First-principles data

The (11-20) surface of Zr2Pd3NiAl2 (space group P3m1) (10.5 Å film) was studied in HISS, where its theoretical E_g equals 0.00 eV. Cu2BiSbS2F4 (space group Amm2, orthorhombic) was studied in N12-SX, where its theoretical E_g equals 3.14 eV. A (100) slab of Sc2PdSi2 (~13 Å thick, indexed on the ordered crystal's axes) was studied in HISS, where its theoretical E_g equals 0.00 eV. Within HSE06 hybrid DFT, the (11-20) surface of RhAuSn2 (space group P-3m1) (10.4 Å film) is found to have a theoretical E_g of 0.00 eV. Within HSE06 hybrid DFT, Ag6ZrSnSe8 (space group Amm2, orthorhombic) is found to have a theoretical E_g of 0.00 eV. A sheet of Ga2TeS (space group P63mc) (1 layer) was studied in evGW0@r2SCAN, where its theoretical E_g equals 2.70 eV. Within HSE06 hybrid DFT, MgYPt4Al2 (space group R-3m, rhombohedral) is found to have a theoretical E_g of 0.00 eV. Within DFT-LDA, ordered Sc2Mg0.5Zn0.5Ga (space group P4/mmm, tetragonal) is found to have a theoretical E_g of 0.00 eV. The (110) surface of NbRhAu (space group I4mm) (7.1 Å film) was studied in HSE06 hybrid DFT, where its theoretical E_g equals 0.00 eV. A (11-20) slab of HfNi2As2 (space group P-3m1, trigonal) (3.9 Å thick film) was studied in PBEsol+DMFT, where its theoretical E_g equals 0.00 eV. Within DFT (PBEsol), Cu2ZnGeTe4 (space group I-4) is found to have a theoretical E_g of 0.00 eV. Within r2SCAN+SOC, a (311) slab of L12 Pt3In (space group Pm-3m, cubic) (3.6 Å thick film) is found to have a theoretical E_g of 0.00 eV. When bulk Pt3In (Cu3Au type, Pm-3m) is measured, the band gap is 0 eV (a metal, no gap). TeAsCl (space group P3m1, trigonal) was studied in LDA+SOC, where its theoretical E_g equals 0.80 eV. Within SG4, a (11-20) slab of CsClF6 (space group R-3m, rhombohedral) (5.7 Å thick film) is found to have a theoretical E_g of 3.38 eV. A (010) slab of Hf2NiGeSi (space group C2/m, monoclinic) (5.8 Å thick film) was studied in HSE06 hybrid DFT, where its theoretical E_g equals 0.00 eV. ordered Ba0.5Sr0.5BiO3 (space group Cm, monoclinic) was studied in r2SCAN meta-GGA, where its theoretical E_g equals 0.42 eV.